Calculated properties

At the r2SCAN level, a Ga atom (bonded to 4 O; 2.61 Å from the defect) at an O vacancy (charge +2; the missing O was bonded to 1 In and 2 Ga; nearest metals In at 2.1 Å, Ga at 2.6 Å, Ga at 2.7 Å, Ga at 2.8 Å and Zn at 3.0 Å) in amorphous InGaZnO4 (remark: such values missed their lab check; a learned potential made the glass; includes a lasting rearrangement of the glass) shows a quadrupole coupling C_Q of ⁷¹Ga of 12.4 MHz and a field-gradient asymmetry η of 0.53.